Simulation summary

Compound; Symmetry; System; Method; Result
AlB5P5As; Pm; +2% uniaxial strain along [010]; HSE06; calculated band gap Eg 0.82 eV
CdAlSbSe; R3m; -2% biaxial strain in the (0001) plane; PBEsol; calculated band gap Eg 0.33 eV
CsMg4P3; P4/mmm; -; DD-r2SCANH; calculated band gap Eg 2.46 eV
VWP2; Imm2; -; TM; E_f -0.70 eV per atom